Computed values

Within r2SCAN meta-GGA, K2Pt3PuO12 (space group R-3m) is found to have a site moments (Pt) of 0.29 μB and a site moments (Pu) of -1.25 μB.
Within r2SCAN meta-GGA, As4 Zn1 (space group P2$_{1}$/c) is found to have an electrons per atom (filled shells, Zn 3d) of 10, a band centre from the Fermi level (filled shells, Zn 3d) of -7.50 eV, an electrons per atom (filled shells, As 4s) of 1.7, a band centre from the Fermi level (filled shells, As 4s) of -11.30 eV, an electrons per atom (filled shells, As 4p) of 3.5 and a band centre from the Fermi level (filled shells, As 4p) of -3.92 eV.
C$_{10}$H$_{12}$FeN$_{6}$O$_{2}$PdS$_{4}$ (space group P-1) was studied in r2SCAN+rVV10, where its energy above hull equals 281 meV/atom, its cohesive energy equals 4.59 eV/atom and its density equals 2.04 g/cm³.
Cs2NaTlF6 (space group Fm-3m) was studied in r2SCAN shifted to the HSE06 gap, where its refractive index at long wavelengths equals 1.55, its electronic permittivity equals 2.40, its refractive index at 589 nm equals 1.56, its Abbe number equals 59, its onset of direct absorption at 1 per μm equals 6.05 eV and its theoretical onset above band gap equals 0.39 eV.
Within HSE06 hybrid DFT, At6 Li2 U1 (space group P-31m) is found to have a theoretical least direct gap of 2.19 eV.
Co1 O6 Os1 Yb2 (space group P-1) was studied in r2SCAN+U, where its mean Bader basin volume (Yb) equals 13.3 Å³, its mean Bader basin volume (Co) equals 8.7 Å³, its mean Bader basin volume (Os) equals 10.7 Å³ and its mean Bader basin volume (O) equals 11.8 Å³.
Within r2SCAN meta-GGA, Ba1 Mg2 O3 (space group Immm) is found to have a bulk modulus of 117 GPa.
Ac2 O6 Pu1 Rb3 (space group C2/m) was studied in r2SCAN shifted to the HSE06 gap, where its refractive index at long wavelengths equals 1.89, its electronic permittivity equals 3.56, its refractive index at 589 nm equals 1.96, its birefringence at long wavelengths equals 0.097, its birefringence at 589 nm equals 0.132 and its onset of direct absorption at 1 per μm equals 2.44 eV.
Within r2SCAN meta-GGA, YbPtGe (space group Pnma) is found to have an absorption of a small sphere in water (400 to 700 nm) of 20 μm²/μm³ and an absorption of a small sphere in water (700 to 1350 nm) of 7.4 μm²/μm³.
Within r2SCAN+rVV10, C$_{12}$H$_{14}$CuN$_{4}$O$_{4}$ (space group Fdd2) is found to have a field gradient Vzz (Cu) of -3.50 ×10²¹ V/m², a field gradient's asymmetry (Cu) of 0.97, a quadrupole coupling size (Cu) of 18.6 MHz and a highest NQR line (Cu) of 10.7 MHz.
TlPb2NpBr8 (space group P2/m) was studied in r2SCAN+U, where its mean Bader charge (Tl) equals 0.71 e, its mean Bader charge (Pb) equals 1.24 e, its mean Bader charge (Np) equals 2.01 e and its mean Bader charge (Br) equals -0.65 e.
Al2 Br8 K1 Tl1 (space group R-3) was studied in r2SCAN+rVV10, where its volume equals 33.1 Å³ per atom.